Simulation summary

V2MoCr2 (R-3m) / r2SCAN meta-GGA / principal component of the electric field gradient at the vanadium site: -0.01 ×10²¹ V/m² / principal component of the electric field gradient at the molybdenum site: 2.28 ×10²¹ V/m² / Mo-site field-gradient asymmetry parameter: 0.00 / Mo NQCC (absolute value): 1.21 MHz / max. NQR freq. (Mo): 0.364 MHz / principal component of the electric field gradient at the chromium site: 0.41 ×10²¹ V/m²
Cu2MoO4 (Fddd) / r2SCAN meta-GGA / n(Cu 3d) per atom summed over filled states: 9.6 / normalized first moment of the occupied Cu 3d projected density of states about the VBM: -1.52 eV / n(Mo 4d) per atom summed over filled states: 3.5 / normalized first moment of the occupied Mo 4d projected density of states about the VBM: -6.19 eV / n(O 2p) per atom summed over filled states: 4.9 / normalized first moment of the occupied O 2p projected density of states about the VBM: -5.01 eV